DFT results

triclinic Ba3 Nb2 O18 P4 (P-1), O self-interstitial (O(i)) | r²SCAN with HSE06 band edges (remark: further charges may be stable) | unpaired electrons (charge +3): 1 | unpaired electrons (charge +1): 1 | unpaired electrons (charge 0): 0.00 | unpaired electrons (charge -2): 0.00
HgxMg1−xS (x = 0.255) (F-43m), disordered solid solution | r²SCAN+rVV10 | formation energy: -1.27 eV/atom
SrSb2F12 (P-1) | r²SCAN+rVV10 | nearest neighbours (Sb–F): 1.85 Å | nearest neighbours (Sr–F): 2.61 Å
orthorhombic Na2 O9 P2 U1 (Pna2_1), O self-interstitial (O(i)) | r²SCAN with HSE06 band edges | emission width at 300 K (hole capture at charge -2): 0.64 eV
tetragonal digallium pentatelluride (I4/m), (1 1 0) surface, terminated by a half-occupied layer of Te over Te and Te | r²SCAN+rVV10 | calculated gap at face: 1.04 eV
monoclinic Ag1 O8 Ru1 S2 (C2/m), (1 0 -1) surface, terminated by O over 3 O, from the bulk band edges | HSE06 | ionization potential: 7.52 eV
tetragonal Ag1 F1 S1 Sr1 (P4/nmm), (1 0 1) surface, terminated by S over AgF, from the bulk band edges | r2SCAN | ionization potential: 5.39 eV
Cd4Se3S (Pmn21), Se on Cd's site, site 2a at 0 0.83 0.48 | r²SCAN+rVV10 with HSE06 band edges (remark: further charges may be stable) | unpaired electrons (charge +2): 0.00 | unpaired electrons (charge +1): 1 | unpaired electrons (charge 0): 0.00 | unpaired electrons (charge -2): 0.00